First-principles data

| Formula | Space group | Functional | Formation enthalpy [eV per atom] |
|---|---|---|---|
| Ti11ReB24 | R-3m | DFT (r2SCAN) | -1.02 |
| Cu16MgCd7Si8S32 | Cm | hybrid DFT (HSE06) | -0.69 |
| RbTiWO5F | Ima2 | DFT (r2SCAN) | -2.81 |
| Ca2CoTeO6 | P21/c | r²SCAN+U | -2.25 |
| ErGaF6 (erbium gallium fluoride) | Fm-3m | r²SCAN+rVV10 | -3.70 |
| CdZn3Te4 | R3m | r²SCAN+rVV10 | -0.52 |
| Ca3La2Ag3RhF18 | P1 | PBE0 | -3.12 |
| CaLu7Nb8C16 (calcium lutetium niobium carbide) | P-1 | DFT (r2SCAN) | -0.59 |